With r2SCAN, we obtain for an O atom (neighbours Ga at 1.83 Å (which has 4 O), Ga at 1.90 Å (3 O), Zn at 1.93 Å (4 O); 3.5 Å from the defect) at an O vacancy holding one H (charge -1; as H on metal; the missing O was bonded to 2 Ga and 1 Zn; nearest metals Zn at 1.6 Å, Ga at 1.8 Å, Ga at 1.9 Å, Zn at 3.2 Å and In at 3.3 Å) in amorphous InGaZnO4 (remark: not checked against measurements; a learned potential made the glass; it may ionize in a larger cell; metals trap two of the electrons, and in HSE06 such forms are almost never as stable as charge +1; without the cell's charged background, about 0.2 eV higher per unit of positive charge; with the core hole its sign may differ) an initial-state O 1s core-level binding energy shift relative to the O average in the defect-free film of -0.20 eV and an O 1s BE shift (initial state only, same atom, defective minus pristine) of -0.33 eV.